Calculated properties

AlIn₂PAs₂ (Cm), (010) surface, 8.2 Å film by DFT-LDA => IP 5.38 eV
cubic cadmium sulfide (F4̄3m), (110) surface, 8.4 Å film by GGA-PBE => calculated VBM–CBM gap 1.66 eV [experiment: bulk CdS (sphalerite, F-43m): band gap = 2.4 eV]
SiGe (P6̄m2), Mn incorporated on the Si sublattice, 1 in 18 by HSEsol => net spin magnetisation per cell 3 μ_B, maximum atom-resolved spin moment 3.805 μ_B
B₂NP (R3m), (112̄0) surface, 4.4 Å film by MACE-MPA-0 (machine-learned potential) => specific surface energy 0.90 J/m^2